First-principles data

We ran r²SCAN+rVV10 on Na2AgIn3 in Cm and found that its heat of formation is -0.16 eV/atom. We ran r2SCAN on elpasolite cesium lithium yttrium chloride in Fm-3m and found that its heat of formation is -2.46 eV/atom. When Pd5Ge in C2/m is calculated with r2SCAN, the heat of formation is -0.31 eV/atom. We ran HSE06 on sodium ditellurite (Na2Te2O5) in C2/c and found that its heat of formation is -1.32 eV/atom. When La2Y3Ru2 in C2/c is calculated with HSE06, the heat of formation is -0.37 eV/atom. When Sc4Sb3Se in R-3m is calculated with r²SCAN+rVV10, the heat of formation is -1.30 eV/atom. When Mg2RhCu3 in R-3m is calculated with optB86b-vdW, the heat of formation is -0.21 eV/atom. We ran r2SCAN on Hg3In2S6 in R3 and found that its heat of formation is -0.45 eV/atom.